First-principles data

Compound & Space group & Method & Result \\
\hline
Y5Se4S & R-3m & r2SCAN meta-GGA & logarithmic mean energy of the phonons that couple in r2SCAN 11.4 meV; London penetration depth without defects in r2SCAN 53 nm; coherence length without defects in r2SCAN 90 nm; spread of the superconducting gap over the Fermi surface in r2SCAN 58 %; product of λ and the phonons' mean square energy in r2SCAN 159 meV² \\
monoclinic Zr6C5 & C2/m & r2SCAN meta-GGA & logarithmic mean energy of the phonons that couple in r2SCAN 40.0 meV; product of λ and the phonons' mean square energy in r2SCAN 662 meV² \\
Sr3Cu4Sb4 & C2/m & r2SCAN meta-GGA & logarithmic mean energy of the phonons that couple in r2SCAN 9.9 meV; product of λ and the phonons' mean square energy in r2SCAN 23 meV² \\
rock-salt titanium nitride & - & r2SCAN meta-GGA & logarithmic mean energy of the phonons that couple in r2SCAN 33.6 meV; London penetration depth without defects in r2SCAN 33 nm; coherence length without defects in r2SCAN 49 nm; spread of the superconducting gap over the Fermi surface in r2SCAN 36 %; product of λ and the phonons' mean square energy in r2SCAN 1271 meV² \\